| formula | case | functional | remark | result |
|---|---|---|---|---|
| amorphous In-Ga-Zn-O (In:Ga:Zn = 2:3:1) | O atom (bonded to 1 In and 2 Ga; 2.20 Å from the defect) at an O vacancy holding one H (charge +1; as H on metal; the missing O was bonded to 1 In, 2 Ga and 1 Zn; nearest metals Ga at 2.0 Å, Ga at 2.2 Å, Zn at 2.2 Å, In at 2.6 Å and Ga at 2.9 Å) | DFT (r2SCAN) | such values missed their lab check; a learned potential made the glass; includes a lasting rearrangement of the glass | ¹⁷O quadrupolar coupling constant C_Q 6.13 MHz; electric-field-gradient (EFG) asymmetry η 0.14 |
| pair of neutral B and W atoms in vacuum | lowest electronic state found, relative to the separate atoms | scalar-relativistic MP2 | not checked against measurements | interatomic potential energy U(r) at r = 0.15 Å 10802.3 eV; interatomic potential energy U(r) at r = 0.2 Å 5943.1 eV; interatomic potential energy U(r) at r = 0.25 Å 3612.3 eV; interatomic potential energy U(r) at r = 0.3 Å 2356.7 eV; interatomic potential energy U(r) at r = 0.35 Å 1598.8 eV; interatomic potential energy U(r) at r = 0.4 Å 1110.9 eV |
| BMe3 adsorbed on α-cristobalite SiO2(101) with 4.9 single silanols per nm² | coverage 0.61 per nm², intact | rev-vdW-DF2//r2SCAN+rVV10 | the same calculation in r2SCAN+rVV10 missed its lab check | adsorption energy, negative when adsorption is favourable -0.34 eV |
| amorphous GaZnO_x (Ga/Zn = 1/2) | O atom (neighbours Ga at 1.83 Å (which has 4 O), Zn at 1.93 Å (4 O), Zn at 2.00 Å (4 O); 2.56 Å from the defect) at interstitial H (charge 0; as H on metal; nearest metals Zn at 1.9 Å, Zn at 1.9 Å, Zn at 2.8 Å, Ga at 2.9 Å and Ga at 3.4 Å) | HSE06 on r2SCAN geometries | a learned potential made the glass; the structure isn't a minimum in HSE06; this form is never the stable one in HSE06 | ¹⁷O a_iso -8.0 MHz; principal ¹⁷O hyperfine coupling constant of smallest magnitude -0.2 MHz; ¹⁷O hyperfine principal value (intermediate in magnitude) -0.3 MHz; ¹⁷O hyperfine tensor eigenvalue of greatest magnitude -23.4 MHz |